DFT results

Crystal; Symmetry; Functional; Remark; Energy of mixing from NbTiSi and NbTaSi in the I4/mmm structure [meV/atom]
Nb2TaTiSi2; Immm; PET-OMat-S (machine-learned potential); doubtful: the cell and its end members may not have kept one structure; -16.41